formula & symmetry & functional & remark & result \\
\hline
orthorhombic HgNO$_3$I & Pnma & OFR2 & doubtful & hole mass (harmonic mean over directions) 6.229 m_e \\
orthorhombic InAl$_2$NP$_2$ & Imm2 & r²SCAN & doubtful & hole mass (harmonic mean over directions) 0.329 m_e \\
Al5Ga3P4As4 & Cm & r²SCAN & - & hole mass (harmonic mean over directions) 0.247 m_e; energy of mixing from Ga2PAs and Al2PAs in the P21/m structure -10.29 meV/atom \\
orthorhombic silver gallium sulfide (AgGaS$_2$) & Pna2$_1$ & HSE & - & hole mass (harmonic mean over directions) 0.549 m_e \\
Li2BaSrBi2 & C2/m & GGA-PBEsol & - & hole mass (harmonic mean over directions) 0.100 m_e; shear modulus (Hill average) 23.81 GPa; Young's modulus (Hill average) 56.71 GPa; Poisson's ratio (Hill average) 0.191; longitudinal speed of sound in a polycrystal 3.217 km/s; transverse speed of sound in a polycrystal 1.989 km/s \\
Sr4SiGeO8 & F222 & r²SCAN & doubtful & hole mass (harmonic mean over directions) 2.330 m_e \\
orthorhombic Ga$_4$AlP$_3$As$_2$ & F222 & SG4 & - & hole mass (harmonic mean over directions) 0.206 m_e \\
orthorhombic RbLiBr$_2$ & Immm & PBEsol+D3 & doubtful & hole mass (harmonic mean over directions) 1.039 m_e \\